BaMg2Ag2In2 in R-3m, rhombohedral | r2SCAN | reflectivity at 450 nm 52 % | reflectivity at 550 nm 48 % | reflectivity at 633 nm 47 % | reflectivity at 650 nm 50 %
Sc4CuAg3 in P4/mmm | r2SCAN | reflectivity at 450 nm 36 % | reflectivity at 550 nm 33 % | reflectivity at 633 nm 45 % | reflectivity at 650 nm 47 %
LaNiGaN in P4/nmm | r2SCAN | reflectivity at 450 nm 35 % | reflectivity at 550 nm 33 % | reflectivity at 633 nm 32 % | reflectivity at 650 nm 32 %
RhTi3Se6 in R-3, rhombohedral | r2SCAN | reflectivity at 450 nm 39 % | reflectivity at 550 nm 37 % | reflectivity at 633 nm 40 % | reflectivity at 650 nm 41 %
Sr2PtAg in P21/m, monoclinic | r2SCAN | reflectivity at 450 nm 39 % | reflectivity at 550 nm 46 % | reflectivity at 633 nm 52 % | reflectivity at 650 nm 51 %
BaCu3Zn9 in C2/m, monoclinic | r2SCAN | reflectivity at 450 nm 67 % | reflectivity at 550 nm 70 % | reflectivity at 633 nm 70 % | reflectivity at 650 nm 71 %
HfZrNb2Ge2 in I4mm, tetragonal | r2SCAN | reflectivity at 450 nm 51 % | reflectivity at 550 nm 56 % | reflectivity at 633 nm 55 % | reflectivity at 650 nm 54 %
Mn6AlSi in P4/mmm, tetragonal | r2SCAN | reflectivity at 450 nm 50 % | reflectivity at 550 nm 53 % | reflectivity at 633 nm 53 % | reflectivity at 650 nm 53 %